DFT results

We ran HSE06 with 12% exact exchange on Sr2FeSbO6 (C2/m) (share: 12) and found that its band gap calculated using HSE06 with 12% Hartree–Fock exchange is 1.98 eV.